DFT results

compound  symmetry  system  functional  DOS near EF (about ±0.4 eV) [states/eV per atom]
rhombohedral Ni3Au3Te8  R-3m, rhombohedral  -  SOGGA  0.607
monoclinic Ta6Nb2CN3  P2/m, monoclinic  neutral Ta vacancy defect (site 1 of 3), 24-atom cell  HSE03  0.343